At the LDA level, Sn-alloyed anatase TiO₂ with 1 Sn on the Ti sublattice per 8 formula units ((101) film at +2% biaxial strain, space group Cm, the ideal anatase cell's axes) (remark: the same calculation in r2SCAN+rVV10 missed its lab check; r2SCAN+rVV10 missed a lab check of how strain shifts anatase's soft mode) shows a soft TO mode frequency for E ∥ a of 145 1/cm, a soft-mode wavenumber along b of 83 1/cm, a soft-mode frequency along the c axis of 292 1/cm, a fraction of the a-axis ionic permittivity due to the soft mode of 0.14, a relative contribution of the soft mode to the lattice dielectric constant along b of 0.27 and a ratio of the soft-mode dielectric strength to the ionic permittivity along c of 0.23.
According to transition-state theory on HSE06-D3(BJ)//r2SCAN+rVV10, the reaction O-H* + Hf(NMe2)4 → O-Hf(NMe2)3* + HNMe2 (Hf(NMe2)4 = tetrakis(dimethylamido)hafnium) at a full inhibitor layer of methanesulfonic acid (bound by MeSO3H + OH* → CH3SO3* + H2O; 3.4 per nm²) on a-SiO₂ (4.1 OH/nm²) (cell footprint 1.45 nm², gas pressure set to 10 Pa) (remark: not checked against measurements; from a constrained structure, not a true saddle; one patch of a glass that a learned potential made; the slab has a lower form; with estimated vibrations) has a log10 of the net rate per site in s⁻¹ at 150 °C, ignoring competing reactions of -17.6, a log10 of the net rate per site in s⁻¹ at 250 °C, ignoring competing reactions of -15.2 and a log10 of the net rate per site in s⁻¹ at 350 °C, ignoring competing reactions of -13.6.
At the HSE06 ΔSCF on r2SCAN geometries level, a vacancy of N in BN in F-43m (charge -1, atom: N with 4 B at 1.54 to 1.56 Å, 2.6 Å from the defect) (remark: such values missed their lab check) shows a N 1s core-level binding energy shift from the defect-free crystal of -0.83 eV.
At the LDA level, Al₀.₈₃Sc₀.₁₇N, layered hexagonal, buckling suppressed by constraint, Lu dopant on 2.08% of cation sites (zero pressure, one Al₃₉Sc₈LuN₄₈ SQS) (remark: not checked against measurements) shows a lattice parameter a of 3.357 Å and a lattice constant c of 4.181 Å.